First-principles data

crystal	system	functional	remark	result
fluorinated monoclinic HfO2(001), with 7.6 bridging F per nm², then modified (added HF: 5.7 per nm²)	recoil ejection of H2O from the surface, kick along the outward normal to the group H2O as a whole, which has 1 O-Hf bond to the surface and whose O lies 0.31 Å below the highest atom, 1.06 nm² cell at 0 K	DFT (r2SCAN)	not checked against measurements	frozen-atom removal energy (to take neutral H2O far away with every atom frozen) 1.76 eV
monolayer MoS₂ containing O_S substitutional defects at 2.9 nm⁻²	recoil ejection of Mo from the surface, kick along the outward normal to the Mo atom, which has 4 Mo-S and 2 Mo-O bonds to the surface and lies 1.66 Å below the highest atom, 1.40 nm² cell at 0 K	DFT (r2SCAN)	not checked against measurements	frozen-atom removal energy (to take neutral Mo far away with every atom frozen) 13.93 eV
initially clean Mo(110) surface with Cl at a coverage of 7.2 × 10¹⁴ cm⁻²	recoil ejection of MoCl2 from the surface, kick along the outward normal to the group MoCl2 as a whole with ligands that it shared with its neighbours, which has 10 Mo-Mo and 4 Cl-Mo bonds to the surface and whose Mo lies 1.90 Å below the highest atom, 0.84 nm² cell at 0 K	DFT (r2SCAN)	this method missed its lab check on differences between elements' cohesive energies	frozen-atom removal energy (to take neutral MoCl2 far away with every atom frozen) 10.29 eV
initially clean Al(110) surface with F at a coverage of 8.9 × 10¹⁴ cm⁻²	recoil ejection of AlF from the surface, kick along the outward normal to the group AlF as a whole, which has 4 Al-F and 1 Al-Al bonds to the surface and whose Al lies 1.43 Å below the highest atom, 0.90 nm² cell at 0 K	r²SCAN+rVV10 on r²SCAN geometries	the same calculation in r2SCAN missed its lab check on differences between elements' cohesive energies	frozen-atom removal energy (to take neutral AlF far away with every atom frozen) 8.53 eV
reconstructed amorphous Al₂O₃ with F	recoil ejection of AlF from the surface, kick along the outward normal to the group AlF as a whole with ligands that it shared with its neighbours, which has 4 Al-O, 1 Al-F and 1 F-Al bonds to the surface and whose Al lies 2.99 Å below the highest atom, 1.11 nm² cell at 0 K	RPBE on r²SCAN geometries	not checked against measurements; a learned potential made the glass	frozen-atom removal energy (to take neutral AlF far away with every atom frozen) 11.12 eV
clean Ge(100)-p(2×2) buckled-dimer surface after addition of 0.8 HBr per nm²	recoil ejection of Br from the surface, kick along the outward normal to the Br atom, which has 1 Br-Ge bond to the surface and is outermost, 1.28 nm² cell at 0 K	HSE06 on r²SCAN geometries	the same calculation in r2SCAN missed its lab check on differences between elements' cohesive energies	frozen-atom removal energy (to take neutral Br far away with every atom frozen) 3.27 eV
rearranged form of bare monoclinic ZrO2(001)	recoil ejection of O from the surface, kick along the outward normal to the O atom, which has 3 O-Zr bonds to the surface and lies 1.62 Å below the highest atom, 1.07 nm² cell at 0 K	DFT (r2SCAN)	not checked against measurements	frozen-atom removal energy (to take neutral O far away with every atom frozen) 9.58 eV
a-InGaZnO₄ with each replaced O exchanged for 2 F, 3.4 per nm², starting from the bare surface	recoil ejection of ZnF from the surface, kick along the outward normal to the group ZnF as a whole with ligands that it shared with its neighbours, which has 2 Zn-O, 2 Zn-F and 1 F-Ga bonds to the surface and whose Zn lies 1.20 Å below the highest atom, 1.16 nm² cell at 0 K	HSE06 on r²SCAN geometries	not checked against measurements; a learned potential made the glass	frozen-atom removal energy (to take neutral ZnF far away with every atom frozen) 8.78 eV
Si0.5Ge0.5(100)-(2×1), with one H on each dimer atom, then modified (H replaced by Cl: 0.8 per nm²)	recoil ejection of SiCl from the surface, kick along the outward normal to the group SiCl as a whole, which has 3 Si-Ge bonds to the surface and whose Si lies 1.94 Å below the highest atom, 1.22 nm² cell at 0 K	PBEsol on r²SCAN geometries	not checked against measurements	frozen-atom removal energy (to take neutral SiCl far away with every atom frozen) 5.80 eV
α-cristobalite SiO2(101) with 4.9 F per nm², then modified (O replaced by 2 F: 0.6 per nm²)	recoil ejection of Si from the surface, kick along the outward normal to the Si atom and not to its ligands, which has 2 Si-O and 2 Si-F bonds to the surface or its ligands and lies 1.00 Å below the highest atom, 1.63 nm² cell at 0 K	r²SCAN+rVV10 on r²SCAN geometries	not checked against measurements	frozen-atom removal energy (to take neutral Si far away with every atom frozen) 23.10 eV